Ba3Pb5O8 in I4mm by DFT (r2SCAN) → E_form -1.8 eV/atom
LaTlTe2 in R-3m by DFT (r2SCAN) → average volume per atom 38 Å3/atom